V4GaPN2 in P-6m2 by DFT-r2SCAN -> plasma frequency ω_p 2.89 eV, Fermi velocity v_F (rms) 2.39 ×10⁵ m/s, ρ·λ 15.6 ×10⁻¹⁶ Ω m², ħω_p,min 1.56 eV, maximum plasma energy ħω_p 3.36 eV, figure of merit ρλ along the optimal transport axis 11.6 ×10⁻¹⁶ Ω m²
Sr2Pt4Sb3As in P-4m2 by DFT-r2SCAN -> mean atoms-in-molecules (AIM) basin volume for Sr 18.9 Å³, mean atoms-in-molecules (AIM) basin volume for Pt 25.0 Å³, mean atoms-in-molecules (AIM) basin volume for Sb 22.7 Å³, mean atoms-in-molecules (AIM) basin volume for As 20.3 Å³
GaYRb2Br6 in P2_1/c by DFT-r2SCAN -> r²SCAN energy gap without spin-orbit interaction 3.44 eV
UTlKBr6 in P-31c by r²SCAN+U -> uranium site moment 1.97 μ_B
OsLa6SrI12 in R-3 by r²SCAN+rVV10 -> average Bader charge of Sr 1.53 e, average Bader charge of La 1.58 e, average Bader charge of Os -2.58 e, average Bader charge of I -0.70 e
TiHf5N5 in C2/m by DFT-r2SCAN -> C44 130 GPa, C55 150 GPa, C66 126 GPa, C15 -1.5 GPa, C25 1.6 GPa, C35 4.2 GPa
MgSe2 in C2/m by r²SCAN+rVV10 -> electron effective mass 0.11 m0
Mo2MgBa3O9 in C2 by r²SCAN+U -> electron effective mass along the b axis 0.71 m0, m_e* at 20° from [101] 4.4 m0
PaScPb2O6 in C2/m by DFT-r2SCAN -> E_f -2.77 eV per atom
Sn2PbCaCl8 in P-1 by r²SCAN+rVV10 -> energy separation ΔE to the next valence band 0.01 eV
SnNiCoTi in F-43m by r²SCAN with spin–orbit coupling -> magnetocrystalline anisotropy constant -0.086 MJ/m³, magnetocrystalline anisotropy energy -0.030 meV per magnetic atom
MnLi2Br6 in R-3 by DFT-HSE06 -> maximum absolute local magnetic moment on Mn (atomic-sphere integration) 3.58 μ_B